Calculated properties

With r2SCAN+rVV10, we obtain for NbHfO4 (I41md) a calculated Eg of 0.28 eV.

Calculations on a (0001) slab of Ir3Fe2 (R-3m) with r²SCAN yield a surface energy γ of 1.79 J m-2.

Calculations on WIn6O12 (R-3) with the study of doping limits (r2SCAN, against HSE06's band edges) yield an n-type pinning energy below the CBM of 0.02 eV and a lowest Fermi level attainable by p-type doping, referenced to the VBM of 2.08 eV.

Calculations on Sc2GeN (P63/mmc) with GGA-PBEsol yield a magnetization M of 0.00 Bohr magnetons per atom.

Calculations on a neutral V vacancy in VP2O7 (P21) with r2SCAN+U yield a vacancy-induced change in total magnetic moment of -5 μB.

Calculations on Ir7Tc (Fm-3m) with r²SCAN yield a volume of 14.2 A^3/atom.

Calculations on the (103) surface of Tb2PdAg (P4/mmm) with r²SCAN yield a WF of 3.27 eV.

With r2SCAN+rVV10, against HSE06's band edges, we obtain for copper at an interstitial site (Cu_i) in ordered MgTe0.5Se0.5 (R3m) an EC − ED of 0.61 eV and a deepest defect level measured from the nearest band edge of 0.61 eV.

With DD-r2SCANH with spin-orbit coupling, we obtain for VCu2KSe4 (Ama2) a calculated Eg of 1.98 eV.

Calculations on a neutral vacant oxygen site (VO) in cristobalite-type boron arsenate (I-4) with r²SCAN yield a vacancy-induced change in total magnetic moment of 0.00 μB.

With r2SCANh, we obtain for SnHg3Mg4Si8P16 (I-4) a volume of 21.1 A^3/atom.

Calculations on Pd4YLa (Cmcm) with r²SCAN yield a formation energy per atom of -0.86 eV/atom.